Simulation summary

## CoCuYP2 (space group I-4m2), -4.5% uniaxial strain along [001]
rSCAN results
density of states N(E) averaged over approximately E_F ± 0.2 eV: 0.340 states/eV per atom

## SnMoS2Se2 (space group Cm)
rev-vdW-DF2 results
density of states N(E) averaged over approximately E_F ± 0.2 eV: 0.364 states/eV per atom